Computed values

| Crystal | System | Theory | Remark | Result |
|---|---|---|---|---|
| 4H-SiC(0001) surface with each topmost Si atom capped by one H atom | Cl atom (in ClF, which has no bond to the surface; bonded to F) of reacted ClF3 (split into ClF (with no bond to the surface) and 2 × F (on Si)), coverage = 1.02/nm2 | r2SCAN on r2SCAN+rVV10 geometries | other products may be lower | ground-state Bader charge of Cl 0.27 e |
| clean MgO(100) surface | Cl atom (bonded to Mg of the surface) of the adsorbed product of the step TiCl4 → TiCl3* + Cl*, coverage = 0.71/nm2 | r2SCAN on r2SCAN+rVV10 geometries | the product may have lower forms | ground-state Bader charge of Cl -0.86 e; final-state partial charge on Cl from Bader analysis, including the charge of the core hole 0.01 e; number of electrons gained by the adsorbate on core-hole formation from Bader analysis, which overestimates the charge transfer 0.12 |
| bare Co(0001) | Cl atom (bonded to 3 Co of the surface) of adsorbed atomic Cl, coverage 1.19 per nm² | r2SCAN on r2SCAN+rVV10 geometries | - | ground-state Bader charge of Cl -0.54 e; final-state partial charge on Cl from Bader analysis, including the charge of the core hole -0.05 e; number of electrons gained by the adsorbate on core-hole formation from Bader analysis, which overestimates the charge transfer 0.50 |
| hydroxyl-terminated alpha-Al₂O₃(0001) with 5.1 terminal and 5.1 bridging OH groups per square nanometer | Cl atom (bonded to Al of the surface) of reacted SiMe3Cl (split into C3H9Si (on O) and Cl (on Al)), coverage = 0.73/nm2 | r2SCAN on r2SCAN+rVV10 geometries | other products may be lower | ground-state Bader charge of Cl -0.82 e; final-state partial charge on Cl from Bader analysis, including the charge of the core hole 0.02 e; number of electrons gained by the adsorbate on core-hole formation from Bader analysis, which overestimates the charge transfer 0.13 |
| an extra Cl atom in amorphous Ru70Ta30 | in one cell, at the highest saddle of the easiest endless path, with nearby atoms Ru 2.22, Ta 2.30, Ta 2.42, Ru 2.44, Ru 2.61, Ta 2.77, Ta 2.79 Å away | r²SCAN | a learned potential made the glass | QTAIM charge on Cl -0.86 e; estimated partial volume per Cl atom 17.6 Å³; max. displacement u_max of the host atoms (reached by Ta) 0.87 angstrom |
| α-cristobalite SiO2(101) with 4.9 OCH3 per nm² | Cl atom (in AlCl2; bonded to Al; one of 2 alike) of reacted AlCl3 (split into AlCl2 (on O) and CH3Cl (with CH3 from the slab, with no bond to the surface)), coverage 0.61 per nm² | r2SCAN on r2SCAN+rVV10 geometries | other products may be lower | ground-state Bader charge of Cl -0.80 e; final-state partial charge on Cl from Bader analysis, including the charge of the core hole 0.02 e; number of electrons gained by the adsorbate on core-hole formation from Bader analysis, which overestimates the charge transfer 0.14 |